Calculated properties

Fe₅GaIr₆ [C2/m]; PET-OMat-S (machine-learned potential) (remark: not the ground state); energy of formation: -0.1 eV per atom
Al₅CoNi₂Ru₂ [P4mm]; r²SCAN+rVV10 (remark: doubtful: it includes the strain energy of another functional's geometry); energy of formation: -0.7 eV per atom
Pd2CoNiSn8 [I4/mmm]; r²SCAN; energy of formation: -0.2 eV per atom
MnNi₃Te₄ [P4̄3m]; r²SCAN (remark: not the ground state); energy of formation: -0.2 eV per atom
ordered Ba₁.₅Sr₀.₅Sb₂O₇ [Amm2]; GGA-PBEsol; energy of formation: -2.1 eV per atom
RuNi4Al5 [P4/m]; SCAN+rVV10 (remark: doubtful: it includes the strain energy of another functional's geometry); energy of formation: -0.8 eV per atom
BaGaNiPd [R3m]; HSE (remark: doubtful: it includes the strain energy of another functional's geometry); energy of formation: -0.5 eV per atom
Zr2IrP [P21/m]; PET-OMat-S (machine-learned potential); energy of formation: -1.1 eV per atom
MoSi2-type AlAu₂ [I4/mmm]; r²SCAN; energy of formation: -0.3 eV per atom [observed: AlAu2 (phase not stated): formation enthalpy -25 kcal/mol, or -0.361 eV/atom (298 K)]
AsBiK₂Rb₄ [P3m1]; HSE; energy of formation: -0.3 eV per atom
AuCu₂ [I4₁/amd]; optB86b-vdW (remark: doubtful: it includes the strain energy of another functional's geometry); energy of formation: 0.0 eV per atom
Br₂Cl₂Cs₂F₂Ge [Fmmm]; GGA-PBEsol; energy of formation: -1.8 eV per atom
PtCo5Al6 [Cmmm]; HSE (remark: doubtful: it includes the strain energy of another functional's geometry); energy of formation: -0.6 eV per atom
CsInKO₄Sc [P1̄]; HSE; energy of formation: -2.1 eV per atom
lead(II) iodide (PbI₂) [P3m1]; rVV10; energy of formation: -1.0 eV per atom [observed: PbI2 (P-3m1): formation enthalpy -41.77 kcal/mol (298 K)]
Ag₂AsSbSe₂ [Pmn2₁]; r²SCAN; energy of formation: -0.1 eV per atom
half-Heusler BiGdPd; HSE (remark: doubtful: it includes the strain energy of another functional's geometry); energy of formation: -1.1 eV per atom
Pt₂Se₈SnV [C2/m]; rVV10; energy of formation: -0.4 eV per atom
ordered Zr₀.₅Ti₀.₅Se₁.₂₅S₀.₇₅ [Cm]; SOGGA11 (remark: doubtful: it includes the strain energy of another functional's geometry); energy of formation: -1.3 eV per atom
HfN₇Zr₆ [I4/mmm]; r²SCAN; energy of formation: -1.9 eV per atom
BiInSb₂Te₆ [Pm], ultrathin sheet, 1L; rev-vdW-DF2; energy of formation: -0.1 eV per atom
AgGa₂Sc₂ [P4/mbm]; r²SCAN; energy of formation: -0.6 eV per atom
I₂PSbSr₄ [P2/m]; PET-MAD-S 1.6 (machine-learned potential); energy of formation: -1.7 eV per atom
AsMnS₄ [C2/m], ultrathin sheet, 1L; rVV10; energy of formation: -0.3 eV per atom